Calculated properties

At the DD-PBE0 on HSE06 geometries level, a vacancy of Ge next to a vacancy of O in rutile GeO2 (P42/mnm) (charge -1, spin 1/2, about Cs symmetry, nucleus: Ge with 6 O at 1.87 to 1.95 Å, 3.36 Å from the atom with the most spin) shows a CQ(⁷³Ge) of 17.6 MHz and a net spin within the atom's Voronoi cell of 0.000 electrons.
At the PBEsol on HSE06 geometries level, the Ge-H pair (Ge_Si–H_i) in low quartz (SiO2) (charge 0, spin 1/2, about C1 symmetry, nucleus: Ge with 3 O at 1.74 to 1.80 Å, part of the defect and with the most spin) (remark: this charge is never the stable one) shows a CQ(⁷³Ge) of -14.1 MHz and a net spin within the atom's Voronoi cell of 0.496 electrons.
At the DD-PBE0 on HSE06 geometries level, Ge on Zr's site in monoclinic ZrO2 (P21/c) (charge -1, spin 1/2, about C1 symmetry, nucleus: Ge with 3 O at 1.84 to 1.87 Å, part of the defect and with the most spin) (remark: this charge is never the stable one) shows a CQ(⁷³Ge) of 30.1 MHz and a net spin within the atom's Voronoi cell of 0.480 electrons.
At the DD-PBE0 on HSE06 geometries level, substitutional Ge on the Hf site (Ge_Hf) in hafnon (HfSiO4) (charge -1, spin 1/2, about C2v symmetry, nucleus: Ge with 6 O at 2.07 to 2.20 Å, part of the defect and with the most spin) (remark: this charge is never the stable one; the sign means little, as η is near 1) shows a CQ(⁷³Ge) of -6.44 MHz.